Simulation summary

crystal & space group & case & method & remark & electron effective mass [m_e] \\
\hline
ordered CdGe$_{0.5}$Si$_{0.5}$P$_2$ & I$\bar{4}$, No. 82 & - & LDA & - & 0.23 \\
Y$_3$BiO$_4$Se$_2$ & Amm2, No. 38 & - & HSE03+SOC & - & 0.90 \\
HfSn$_2$S$_4$Se$_2$ & C2/m, No. 12 & free-standing 2D crystal, 1-layer-thick film & BEEF-vdW & - & 0.66 \\
Ag$_2$TeCl$_6$ & R$\bar{3}$, No. 148 & free-standing 2D crystal, 1-layer-thick film & rev-vdW-DF2 & - & 0.95 \\
HgZn$_2$S$_2$Se & P3m1, No. 156 & - & r2SCAN+SOC & - & 0.11 \\
WSSe & Pnma, No. 62 & - & HISS & doubtful & 0.49 \\
ordered Mg$_{0.5}$Zn$_{0.5}$Sn$_2$O$_3$ & Cm, No. 8 & - & MS0 & - & 0.52 \\
BeSe & P-3m1 & - & SOGGA11 & - & 0.44 \\